Calculated properties

formula	system	functional	remark	net Ni growth per cycle (100 °C) [atoms/nm²]	net Ni growth per cycle (200 °C) [atoms/nm²]
ALD cycle of NiCp(NO) then H2O2 depositing Ni thermally on Ni(111)	doses: 10 Pa for 2 s then 100 Pa for 10 s, with 5 s purges	a mean-field microkinetic model on optB88-vdW//rev-vdW-DF2 (worse than guessing on published processes)	this model missed its lab check; the model has no sink for the precursor's carbon, so any that stays limits growth; no growth of Ni, with solid C favoured; that may be false, as this functional puts deposition too far uphill	0.00	0.0070